Computed values

r2SCAN+rVV10 gives cubic rocksalt (B1) ZnO doped with aluminum on 4.17% of the cation sites, charge-balanced by vacancies on 2.08% of the cation sites (zero pressure, one Zn₄₅Al₂O₄₈ SQS) a mean Bader charge of Zn of 1.34 e, a mean Bader charge of Al of 2.58 e and a mean Bader charge of O of -1.36 e.

r2SCAN+rVV10 gives Be-doped layered hexagonal ZnO (25% of cation sites, layers held flat) (in-plane lattice fixed to that of wurtzite (0001) at -2% biaxial strain, one Zn₃₆Be₁₂O₄₈ special quasirandom structure) a mean Bader charge of Zn of 1.29 e, a mean Bader charge of Be of 1.75 e and a mean Bader charge of O of -1.41 e.

r2SCAN+rVV10 gives layered hexagonal phase of ZnO with cerium on 2.08% of the cation sites and a compensating cation-vacancy concentration of 2.08% of those sites, constrained to stay flat (zero pressure, one Zn₄₆CeO₄₈ SQS) a mean Bader charge of Zn of 1.31 e, a mean Bader charge of Ce of 2.29 e and a mean Bader charge of O of -1.30 e.

r2SCAN+rVV10 gives layered hexagonal (held flat) ZnO with Cd on 8.33% of the cation sites (clamped to the wurtzite phase's (0001) plane at 0% biaxial strain, one quasi-random Zn44Cd4O48 cell) a mean Bader charge of Zn of 1.30 e, a mean Bader charge of Cd of 1.23 e and a mean Bader charge of O of -1.30 e.